First-principles data

1. cubic ZrC: rev-vdW-DF2 average DOS within approximately ±0.2 eV of the Fermi level 0.152 states/eV per atom, average Fermi velocity 5.596 10⁵ m/s
2. Na<sub>2</sub>SnGeCl<sub>6</sub> (R3, rhombohedral), [1-100] axis strained uniaxially by -1%: DFT (LDA) total energy per atom referenced to zero strain 0.041 meV per atom, uniaxial normal stress (compression negative) -0.058 GPa
3. LaCoPoO<sub>6</sub> (P312, trigonal): DFT-r2SCAN heat of formation -1.79 eV per atom
4. MgHg<sub>2</sub>S<sub>3</sub> (Cc, monoclinic), [010] axis strained uniaxially by +3.6%: DFT-HSE06 lattice constant a 7.011 Å, unit-cell edge length b 12.80 Å, lattice parameter c 7.033 Å, ρ<sub>calc</sub> 5.770 g/cm³, average nearest-neighbor distance 2.497 Å, shortest Hg–X distance (X in the first shell) 2.565 Å
5. V<sub>5</sub>Au (Cmmm, orthorhombic): DFT-r2SCAN mean atomic volume 13.8 Å^3/atom
6. WH (P6<sub>3</sub>/mmc, hexagonal), biaxially strained by -4.5% in the (0001) plane, cell otherwise fixed: DFT-HSE06 calculated band gap 0.00 eV
7. In<sub>2</sub>Al<sub>3</sub>PAs<sub>4</sub> (I-4m2, tetragonal), [001]–[100] shear strain: +3.6%: DFT-PBEsol total energy per atom referenced to zero strain 4.350 meV per atom, τ 1.595 GPa
8. In<sub>3</sub>Al<sub>2</sub>P<sub>4</sub>As (Imm2, orthorhombic): DFT-PBEsol frequency of the lowest Γ-point optical mode (negative values denote imaginary frequencies) 51.42 cm^-1
9. ordered MgS₀.₂Se₀.₂Te₀.₆ (R3m), -1.6% uniaxial strain along [0001]: GW (G₀W₀@PBEsol) calculated minimum direct band gap 2.897 eV
10. MgAg<sub>2</sub>SiSe<sub>4</sub> (Pmn2<sub>1</sub>, orthorhombic): PET-MAD-S 1.6 (machine-learned potential) (remark: without LO-TO splitting) highest Γ-point phonon frequency 421 cm^-1
11. K<sub>2</sub>LaBiSe<sub>4</sub> (P2/m, monoclinic): DFT-r2SCAN heat of formation -1.51 eV per atom
12. pyrite-type SiN<sub>2</sub>, [111] axis strained uniaxially by +2%: DFT-r2SCAN frequency of the lowest Γ-point optical mode (negative values denote imaginary frequencies) 412.6 cm^-1, average ε<sub>∞</sub> 5.257, direction-averaged n(0) 2.293, extraordinary minus ordinary refractive index 0.028
13. LiBeP (R-3m): DFT-PBEsol C<sub>13</sub> 26.71 GPa, C<sub>33</sub> 118.0 GPa, C<sub>44</sub> 46.95 GPa, Voigt-Reuss-Hill Poisson ratio ν<sub>VRH</sub> 0.184, polycrystalline longitudinal elastic wave velocity v<sub>l</sub> 8.452 km/s, isotropic aggregate V<sub>S</sub> 5.259 km/s
14. CsAuMgTe<sub>2</sub> (Cmme, orthorhombic): DFT-PBEsol bulk modulus 18 GPa
15. MgCd<sub>3</sub>Te<sub>4</sub> (I-42m, tetragonal): r2SCAN+rVV10+SOC mean atomic volume 34.3 Å^3/atom
16. KAlSiO<sub>4</sub> (I-4, tetragonal), under biaxial strain of +3.6% in the (110) plane: DFT-r2SCAN frequency of the lowest Γ-point optical mode (negative values denote imaginary frequencies) 55.86 cm^-1, average ε<sub>∞</sub> 2.230, direction-averaged n(0) 1.493 [experimental value: unstrained KAlSiO4 (kalsilite, P63): refractive index 1.54 (at 589 nm, anisotropic crystal)]